DFT results

Ca2Pd2Sn (space group C2/c, No. 15) by r2SCAN -> average Bader charge of Ca 1.38 e, average Bader charge of Pd -1.14 e, average Bader charge of Sn -0.48 e
CaSb10O10S6 (space group C2/c) by r2SCAN -> ΔE_hull 0.0 meV atom⁻¹, crystal binding energy relative to isolated atoms 3.90 eV atom⁻¹, crystallographic density D_x 4.77 g/cm³, formation energy with SOC -1.163 eV atom⁻¹ [measured: density 4.99 g/cm³ (sarabauite, X-ray density from cell)]
Fe5Co (space group Cmmm, No. 65) by r2SCAN -> ε_2 at 3 eV excluding the intraband (Drude) term 16, ε_2 at 5 eV excluding the intraband (Drude) term 6.0
Li2BaIrBr8 (space group P2/m, No. 10) by HSE06 -> maximum absolute local magnetic moment on Ir (atomic-sphere integration) 0.53 μ_B
Gd2Te3 (space group Pnma) by r²SCAN+rVV10 -> Gd 5d orbital occupancy per atom 2.0, Gd 4f orbital occupancy per atom 7.1, gadolinium 4f band centre (filled states only, valence band top at zero) -5.57 eV, Te 5s orbital occupancy per atom 1.7, tellurium 5s band centre (filled states only, valence band top at zero) -10.84 eV, Te 5p orbital occupancy per atom 4.5
CaAu4Ga2Sn (space group R-3m, No. 166) by r2SCAN -> (ρλ)_max (worst transport axis) 57.4 ×10⁻¹⁶ Ω m²
Fr4Ag6S5 (space group P31m, No. 157) by r²SCAN+rVV10 -> average Bader charge of Fr 0.81 e, average Bader charge of Ag 0.19 e, average Bader charge of S -0.87 e
C12H7FeNO3S3 (space group P21, No. 4) by HSE06 -> calculated min. direct gap 1.55 eV, calculated energy gap including spin-orbit interaction 1.49 eV
SrNiCuIn (space group R3m, No. 160) by r2SCAN -> plasma energy 5.33 eV, RMS Fermi velocity 6.93 ×10⁵ m/s, resistivity–mean free path product (ρλ) 12.6 ×10⁻¹⁶ Ω m², ω_p,min 3.05 eV, maximum plasma frequency 6.16 eV, ρλ along the most favorable axis 9.74 ×10⁻¹⁶ Ω m²
Y2CuAu3Ga4 (space group P-4m2, No. 115) by r2SCAN (remark: metallic, and in good metals electrons carry most of the heat) -> K/G 3.56, P-wave velocity V_P 3.93 km s⁻¹, transverse elastic wave velocity v_t 1.78 km s⁻¹, Debye velocity 2.00 km s⁻¹, Debye temperature T_D 224 K, theoretical minimum κ_L 0.59 W/m·K
Y3MgN (space group Pmmm) by r2SCAN -> unsigned quadrupole coupling constant (QCC) of N 0.653 MHz, highest zero-field quadrupole resonance frequency of the N nuclei 0.531 MHz
Cs2Zn2O3 (space group C2/m, No. 12) by r²SCAN shifted to the HSE06 gap -> absorption threshold for vertical transitions at α = 1 μm⁻¹ 3.37 eV, calculated absorption onset relative to the band gap 0.04 eV, absorption threshold for vertical transitions at α = 10 μm⁻¹ 4.61 eV, α_dir(589 nm) 0.00 per μm, photovoltaic efficiency limit of a 0.5 μm film from direct optical transitions 1.8 %
RbBiIF3 (space group C2/m, No. 12) by r2SCAN -> Rb 4p orbital occupancy per atom 6.0, rubidium 4p band centre (filled states only, valence band top at zero) -9.17 eV, Bi 6s orbital occupancy per atom 1.8, bismuth 6s band centre (filled states only, valence band top at zero) -9.05 eV, Bi 6p orbital occupancy per atom 1.3, bismuth 6p band centre (filled states only, valence band top at zero) -4.54 eV
K2PoTeO6 (space group Fm-3m) by r2SCAN -> CBM effective mass 0.27 m₀
YScSeS (space group R3m) by r2SCAN -> formation energy per atom -2.0 eV atom⁻¹
C12H8F12I2N2 (space group P-1, No. 2) by r²SCAN+rVV10 shifted to the HSE06 gap -> n(589 nm) at 30° from the b axis 1.55, refractive index (589 nm, 37° from c) 1.57, index of refraction at 589 nm along a principal axis tilted 49° from a 1.79
Tl3PmAc2Se6 (space group C2/m) by r²SCAN+rVV10 -> electron m* at 3° relative to the a axis 0.54 m₀, electron mass parallel to the b-axis 0.86 m₀, m_e* (3° from c*) 1.7 m₀
CsMnGa2(PO4)3·2H2O (space group C2/c, No. 15) by r²SCAN+U -> depth of the other spin channel's band edge below the valence band maximum 1.41 eV, onset of opposite-spin states above the bottom of the conduction band 0.10 eV
C41H35FeNP2 (space group P1, No. 1) by r²SCAN+rVV10 -> mean N Bader volume 24.1 Å³, mean H Bader volume 6.6 Å³, mean Fe Bader volume 9.9 Å³, mean C Bader volume 11.2 Å³, mean P Bader volume 9.7 Å³
Mg3TiIr2 (space group Fd-3m) by r2SCAN -> elastic tensor component C11 173 GPa, elastic tensor component C12 82.4 GPa, elastic tensor component C44 68.6 GPa
full-Heusler LuNi2Sn by r2SCAN -> bulk modulus B_0 132 GPa
Rb2UNpN4 (space group P2/m) by r2SCAN -> formation energy per atom -1.1 eV atom⁻¹
Co3Ge (space group Cmcm, No. 63) by r2SCAN -> plasma energy 5.19 eV, RMS Fermi velocity 4.62 ×10⁵ m/s, resistivity–mean free path product (ρλ) 10.4 ×10⁻¹⁶ Ω m², ω_p,min 4.61 eV, maximum plasma frequency 5.87 eV, ρλ along the most favorable axis 6.97 ×10⁻¹⁶ Ω m²
Mg5InGa6 (space group Immm, No. 71) by r2SCAN -> 450 nm reflectance 82 %, 550 nm reflectance 82 %, 633 nm reflectance 82 %, 650 nm reflectance 82 %
K2DyBiS4 (space group P2/m, No. 10) by r²SCAN+rVV10 shifted to the HSE06 gap -> static refractive index n(0) 2.44, optical permittivity ε_opt 5.95, refractive index n (λ = 589 nm) 2.62, optical birefringence (λ → ∞) 0.194, Δn at 589 nm 0.256, constringence 11
Na4CoO3 (space group Cc) by r²SCAN+U -> rigidity modulus 22.0 GPa, Young's modulus (Y) 57.9 GPa, transverse contraction ratio 0.31, crystallographic density D_x 2.85 g/cm³, incompressibility K 51.0 GPa, universal elastic anisotropy index 0.42
GdCI (space group C2/m, No. 12) by r²SCAN+rVV10 -> mean Gd Bader volume 17.1 Å³, mean C Bader volume 14.4 Å³, mean I Bader volume 43.9 Å³
LaCu8Al4 (space group I4/mmm) by r2SCAN -> rigidity modulus 39.5 GPa, Young's modulus (Y) 106 GPa, transverse contraction ratio 0.34, crystallographic density D_x 6.65 g/cm³, incompressibility K 112 GPa, universal elastic anisotropy index 1.5
MgSnSe2 (space group R-3m, No. 166) by r²SCAN shifted to the HSE06 gap -> calculated absorption onset relative to the band gap 0.78 eV, absorption threshold for vertical transitions at α = 10 μm⁻¹ 2.29 eV, α_dir(589 nm) 7.6 per μm, photovoltaic efficiency limit of a 0.5 μm film from direct optical transitions 15.5 %
Y2AuAl2 (space group P4/mbm, No. 127) by r2SCAN -> smallest aluminum–aluminum separation d_min 2.63 Å, first-neighbor distance r(Au–Al) 2.67 Å, first-neighbor distance r(Y–Al) 3.01 Å
Mg3ZnO4 (space group Pmmm, No. 47) by r2SCAN -> K/G 1.49, P-wave velocity V_P 8.56 km s⁻¹, transverse elastic wave velocity v_t 5.09 km s⁻¹, Debye velocity 5.64 km s⁻¹, Debye temperature T_D 796 K, theoretical minimum κ_L 2.3 W/m·K
Ag2PbInF8 (space group P-1, No. 2) by r2SCAN -> formation energy per atom -2.1 eV atom⁻¹